DFT results

B4PAsSb2 in R3m was studied in PET-OMAD-S+D3(BJ) (machine-learned potential), where its volume equals 14.7 Å³/atom. Within rigid-ion Morse (force field), ordered Ge$_{0.75}$Sn$_{0.25}$O$_{2}$ in Cmmm, No. 65 is found to have a volume of 10.0 Å³/atom. Ag2Ni5 in I4/mmm was studied in HSE06 (remark: doubtful: the cell isn't fully relaxed), where its formation energy equals 0.09 eV/atom. orthorhombic beryllium silicon nitride in Pna2$_{1}$, No. 33 (-1.6% isotropic strain within the (001) plane) was studied in evGW0@r2SCAN (remark: doubtful: the result may have an error that comes from the set-up or the analysis), where its calculated smallest direct gap equals 6.958 eV. FePdCu$_{2}$ in P4mm, No. 99 (-1% [100] uniaxial strain) was studied in WC, where its magnetic moment equals 0.76 μB/atom. Within r2SCAN, SiGe in I212121 is found to have a shear modulus (Hill average) of 63.00 GPa, a Young's modulus (Hill average) of 151.3 GPa, a Poisson's ratio (Hill average) of 0.201, a Vickers hardness (empirical estimate) of 9.513 GPa and a longitudinal speed of sound in a polycrystal of 6.555 km/s. Within HSE06, Pd$_{5}$Au in P4/mmm, No. 123 (remark: doubtful: it relaxed to a cell whose proportions differ from the given one's by over 8%) is found to have a formation energy of -0.04 eV/atom. Within LDA, MnGa$_{2}$ in P6/mmm, No. 191 is found to have a density of states within about 0.4 eV of the Fermi level of 0.577 states/eV per atom and a largest spin moment on one atom of 3.805 μB. Pt$_{5}$Pd in Cmmm, No. 65 (applied [001]–[100] shear of +3%) was studied in LDA, where its density of states within about 0.2 eV of the Fermi level equals 1.798 states/eV per atom. Within HISS, La$_{2}$PdCuGe$_{2}$ in P$\bar{6}$m2, No. 187 (uniaxially strained by +2.4% along [1$\bar{1}$00], zero transverse strain) is found to have a density of states within about 0.2 eV of the Fermi level of 0.335 states/eV per atom, an energy relative to the unstrained cell of 6.116 meV/atom and a uniaxial stress, positive in tension of 3.587 GPa. CaCuF$_{6}$ in R$\bar{3}$, No. 148 (-1.6% isotropic strain within the (0001) plane) was studied in HSE06 (remark: doubtful: the run may have ended in a false, metastable or unconverged electronic or spin state), where its spin polarisation near the Fermi level equals 100 % and its largest spin moment on one atom equals 0.868 μB. In$_{3}$TeIS in P3m1, No. 156 was studied in PBEsol, where its lowest optical phonon at the zone centre (negative if imaginary) equals 41.76 cm⁻¹, its resistivity from phonons at 300 K (in the basal plane) equals 285.9 μΩ cm, its resistivity from phonons at 300 K (along c) equals 346.6 μΩ cm, its electron-phonon coupling constant λ equals 1.417 and its electrons' mean free path at 300 K equals 1.682 nm. AgHgPSe$_{4}$ in Pc, No. 7 was studied in PBEsol (remark: doubtful), where its static dielectric constant equals 16.0. Within r2SCAN+rVV10, Cu$_{2}$TeI$_{2}$Br$_{4}$ in P$\bar{1}$, No. 2 (remark: doubtful) is found to have an electron effective mass of 0.66 m_e. CdAlSbTe in R3m was studied in LDA, where its volume equals 30.8 Å³/atom. ordered Hg$_{0.125}$Zn$_{0.875}$Se in P3m1, No. 156 was studied in PBEsol, where its lowest optical phonon at the zone centre (negative if imaginary) equals 19.02 cm⁻¹, its mean lattice thermal conductivity at 300 K equals 2.674 W/(m K), its lattice thermal conductivity across the c axis at 300 K equals 3.529 W/(m K) and its mean lattice thermal conductivity at 300 K with a single isotope of each element equals 2.774 W/(m K). Within PBEsol, ScW in P4/nmm, No. 129 (fixed TiW cell) is found to have a density of states within about 0.2 eV of the Fermi level of 0.809 states/eV per atom, a mean Fermi velocity of 3.886 10⁵ m/s, a Drude plasma energy (mean over directions) of 5.072 eV, a Drude plasma energy (in the basal plane) of 5.515 eV, a Drude plasma energy (along c) of 4.040 eV and a resistivity times mean free path, ρλ (mean over directions) of 9.993 10⁻¹⁶ Ω m². Within r2SCAN, ordered Cd$_{0.6}$Hg$_{0.4}$Se in R3m, No. 160 (-0.5% isotropic strain within the (10$\bar{1}$0) plane) is found to have a lowest optical phonon at the zone centre (negative if imaginary) of 16.83 cm⁻¹. ScPb in Cmcm, No. 63 was studied in PET-OMAD-S (machine-learned potential), where its lowest optical phonon at the zone centre (negative if imaginary) equals 48.85 cm⁻¹. Pt3CdAg in P2/m was studied in PET-MAD-S 1.6 (machine-learned potential), where its shear modulus (Hill average) equals 47.63 GPa, its Young's modulus (Hill average) equals 129.9 GPa, its highest zone-centre vibration of the computed cell equals 195.5 cm⁻¹, its energy of mixing from Pt3Ag2 and Pt3Cd2 in the R-3m structure equals -22.46 meV/atom, its Poisson's ratio (Hill average) equals 0.364 and its longitudinal speed of sound in a polycrystal equals 3.680 km/s. SnPtO$_{4}$ in P2/m, No. 10 was studied in HSE06, where its calculated smallest direct gap equals 1.534 eV. Within SG4, MgTe in F-43m is found to have a highest zone-centre vibration of the computed cell of 280.9 cm⁻¹. inverse perovskite Ca$_{3}$SnO (+0.75% isotropic strain within the (110) plane) was studied in r2SCAN0, where its calculated smallest direct gap equals 1.219 eV, its energy relative to the unstrained cell equals 1.178 meV/atom and its mean in-plane stress, positive in tension equals 1.116 GPa. Within PBEsol, magnesium tin nitride in R3m, No. 160 is found to have an elastic constant C44 of 43.83 GPa, a Poisson's ratio (Hill average) of 0.302, a longitudinal speed of sound in a polycrystal of 6.223 km/s, a transverse speed of sound in a polycrystal of 3.312 km/s and an elastic Debye temperature of 456.3 K.